According to ωB97X-D3(BJ), the transition state of the gas-phase reaction MoH2Cp2 + Si(OH)(OSiH3)3 → MoHCp2(OH) + SiH(OSiH3)3 (singlet path; second reactant: a molecular model of a lone silanol; surface modeled: silica) has an abs(ν_imag) of 364 cm⁻¹, a d(Mo–Si) of the additional bond between the reactants of 3.43 Å, a Mayer bond order (MBO) of the additional Mo–Si bond linking the reactants of 0.12 and a total Hirshfeld charge of the reactant 1 fragment of 0.48 e.
At the ωB97X-D3(BJ) level, the transition state for the gas-phase silylation reaction MoBr4 + SiH4 → Mo(SiH3)Br3 + HBr (triplet channel) shows an abs(ν_imag) of 494 cm⁻¹, a d(Mo–H) of the additional bond between the reactants of 1.89 Å, a Mayer bond order (MBO) of the additional Mo–H bond linking the reactants of 0.26, a total Hirshfeld charge of the reactant 1 fragment of -0.06 e and an integrated spin density on the atoms of reactant 1 of 1.98.
According to ωB97X-D3(BJ), the transition state for the oxidative addition reaction CuI + SiH2Cl2 → Cu(SiH2Cl)ClI in the gas phase (triplet channel) has an abs(ν_imag) of 72 cm⁻¹, a d(Cu–Cl) of the additional bond between the reactants of 2.47 Å, a Mayer bond order (MBO) of the additional Cu–Cl bond linking the reactants of 0.32, a total Hirshfeld charge of the reactant 1 fragment of 0.25 e and an integrated spin density on the atoms of reactant 1 of 0.97.
According to ωB97X-D3(BJ), the gas-phase transition state leading from MoOCl4 + HOSiH2OSiH2OH to MoO(OSiH2OSiH2OH)Cl3 + HCl (singlet path; second reactant: a molecular model of a pair of neighbouring silanols; surface modeled: silica) has an abs(ν_imag) of 907 cm⁻¹ and a total Hirshfeld charge of the reactant 1 fragment of 0.07 e.
According to ωB97X-D3(BJ), the transition state of the gas-phase addition MoO2Br2 + H2 → MoH(O)(OH)Br2 (singlet path) has an abs(ν_imag) of 1751 cm⁻¹, a d(Mo–H) of the additional bond between the reactants of 1.86 Å, a Mayer bond order (MBO) of the additional Mo–H bond linking the reactants of 0.25 and a total Hirshfeld charge of the reactant 1 fragment of -0.08 e.
According to ωB97X-D3(BJ), the transition state for conversion of Ni(CH2CHCH2)2 and CH3OH into Ni(CH2CHCH2)(CH3O) and CH3CHCH2 by homogeneous vapor-phase protonolysis (on the singlet potential energy surface) has an abs(ν_imag) of 1294 cm⁻¹ and a total Hirshfeld charge of the reactant 1 fragment of 0.05 e.
According to ωB97X-D3(BJ), the transition state of the gas-phase protolysis MoCl4 + CH3CH(CH3)OH → Mo(CH3CH(CH3)O)Cl3 + HCl (triplet path) has an abs(ν_imag) of 805 cm⁻¹, a total Hirshfeld charge of the reactant 1 fragment of -0.11 e and an integrated spin density on the atoms of reactant 1 of 1.95.
At the ωB97X-D3(BJ) level, the transition state of the gas-phase abstraction SiF4 + SiH3 → SiF3 + SiH3F (doublet path) shows an abs(ν_imag) of 225 cm⁻¹, a length of the additional Si–Si bond between the two reactants of 2.54 Å, a Si–Si Mayer bond order (additional bond between the reactants) of 0.54, a total Hirshfeld charge of the reactant 1 fragment of -0.16 e and an integrated spin density on the atoms of reactant 1 of 0.60.
According to ωB97X-D3(BJ), the transition state of the gas-phase ligand exchange Ni(CH2CHCH2)Cp + AlCl3 → Ni(CH2CHCH2)Cl + AlCpCl2 (singlet path, step 1 of 2) has an abs(ν_imag) of 96 cm⁻¹ and a total Hirshfeld charge of the reactant 1 fragment of 0.32 e.
According to ωB97X-D3(BJ), the transition state of the gas-phase oxidative addition RhCp + CH3OH → RhH(CH3O)Cp (triplet channel) has an abs(ν_imag) of 1182 cm⁻¹, a total Hirshfeld charge of the reactant 1 fragment of 0.14 e and an integrated spin density on the atoms of reactant 1 of 1.72.
According to ωB97X-D3(BJ), the transition state of the gas-phase reaction Ru(tmm)(CO)2 + HOSiH2OSiH2OH → RuH(OSiH2OSiH2OH)(tmm)(CO)2 (singlet path; second reactant: a molecular model of a pair of neighbouring silanols; surface modeled: silica; tmm: trimethylenemethane) has an abs(ν_imag) of 947 cm⁻¹, a d(C–H) of the additional bond between the reactants of 1.82 Å, a Mayer bond order (MBO) of the additional C–H bond linking the reactants of 0.13 and a total Hirshfeld charge of the reactant 1 fragment of 0.28 e.
According to ωB97X-D3(BJ), the transition state for the gas-phase ligand-exchange reaction TiF4 + AlH3 → TiHF3 + AlH2F (step 2 of the 2-step singlet mechanism) has an abs(ν_imag) of 70 cm⁻¹, a d(Ti–Al) of the additional bond between the reactants of 2.67 Å, a Mayer bond order (MBO) of the additional Ti–Al bond linking the reactants of 0.42, a d(Ti–H) of the additional bond between the reactants of 1.88 Å, a Mayer bond order (MBO) of the additional Ti–H bond linking the reactants of 0.43 and a total Hirshfeld charge of the reactant 1 fragment of -0.20 e.